amorphous InGaZnO4 of low density (5.24 g/cm³), O vacancy (charge +1; the missing O was bonded to 2 Ga and 1 Zn; nearest metals Zn at 1.8 Å, Ga at 1.8 Å, Ga at 2.8 Å, Ga at 3.7 Å and In at 3.9 Å) by r²SCAN (remark: not checked against measurements; a learned potential made the glass; this form is never the stable one in HSE06) => rms width of the whole ESR spectrum from In, Ga and H hyperfine coupling 86.0 mT, square root of the second central moment of the full EPR spectrum due to In, Ga and H hyperfine interactions without the nucleus contributing most 18.2 mT, PR_spin (fraction of cell, ≈170 atoms) 0.032